DFT results

1. YSc2AlN4 in I4/mmm: SevenNet-l3i5 (machine-learned potential) E_form -1.6 eV per atom
2. ordered Ge0.875Si0.125 in P3m1, no. 156, -0.5% (0001) biaxial strain: Tersoff (force field) cell volume per atom 22 Å^3/atom
3. Ru3Co2Ga5 in R-3m, no. 166, -1.5% (0001) biaxial strain: DFT-PBE lattice parameter a 4.136 Å, unit cell dimension c 26.25 Å, ρ 9.859 g/cm^3, mean distance to the closest neighbouring atom 2.516 Å, shortest bond length from Co to its first coordination sphere 2.489 Å, distance from Co to its farthest first-shell neighbor 2.931 Å
4. TaMoC2 in R-3m, no. 166: SCAN density of states within about 0.2 eV of the Fermi energy 0.418 states/eV per atom, Fermi-surface average of vF 6.180 10⁵ m/s
5. HgZnSeTe in P2, no. 3, -1.5% (001) biaxial strain: DFT-PBEsol lattice parameter a 7.215 Å, unit-cell edge length b 4.218 Å, unit cell dimension c 9.754 Å, ρ 7.930 g/cm^3, mean distance to the closest neighbouring atom 2.545 Å, shortest bond length from Zn to its first coordination sphere 2.406 Å
6. Si2CSn in Pmm2, no. 25, P = 12 GPa: DFT-PBE lattice parameter a 3.126 Å, unit-cell edge length b 3.867 Å, unit cell dimension c 5.301 Å, ρ 4.843 g/cm^3, mean distance to the closest neighbouring atom 2.051 Å, shortest bond length from C to its first coordination sphere 1.867 Å
7. Pt2PdNiGe4 in Pm: optB88-vdW (remark: doubtful: it includes the strain energy of another functional's geometry) E_form -0.4 eV per atom
8. 21R-SiC in R3m: SevenNet-l3i5 (machine-learned potential) elastic stiffness c44 107.2 GPa, νH 0.247, estimated Vickers hardness (empirical correlation) 18.87 GPa, longitudinal sound velocity vl (polycrystalline) 10.82 km s⁻¹, speed of sound (shear waves, polycrystal) 6.276 km s⁻¹, elastic Debye temperature θD 947.1 K [expt.: longitudinal speed of sound = 13270 m/s, or 13.27 km/s (21R, 300 K); SiC (6H with 29% 4H, P63mc): Vickers hardness = 25.6 GPa (ceramic, 298 K, hot pressed at 2200 C with 0.5 wt% B4C and 2 wt% C, density 3.20 g/cm3); SiC (phase not stated): Poisson's ratio = 0.17 (ceramic grade SiC-1), transverse speed of sound = 7.3 km/s, Debye temperature = 1200 K (298 K)]
9. Zr2Ti4NbN7 in R-3m, no. 166: r²SCAN+rVV10 density of states within about 0.4 eV of the Fermi energy 0.389 states/eV per atom
10. Cs2LiGaI6 in P4/mmm, no. 123: PET-MAD-S 1.6 (machine-learned potential) lowest Γ-point phonon frequency excluding acoustic modes (imaginary reported as negative) -100.2 cm^-1
11. KCaWNbO6 in F-43m: DFT (LDA) calculated energy gap 0.0 eV
12. ordered Sn0.5Si0.5O2 in Cmmm, no. 65, -0.5% (001) biaxial strain: DFT-PBEsol distance from Si to its farthest first-shell neighbor 1.868 Å, strain along the (001) plane normal 0.338 %